YbAu4 (C2/m), lithium on the gold site, 1 in 24 by r²SCAN → unit-cell parameter a 9.418 Å, unit cell dimension b 4.283 Å, c 6.666 Å, average distance from the dopant site to its 12 nearest neighbors 2.970 Å, volumetric strain based on volume per atom -0.193 %